DFT-PBEsol predicts that a neutral missing nitrogen atom (next to 1 Ge and 3 Mg) in GeMgN2 in No. 156 (36-atom cell) has a mean outward shift of the defect site's first shell of neighbours of 0.017 Å and a largest shift of a host atom of 0.135 Å.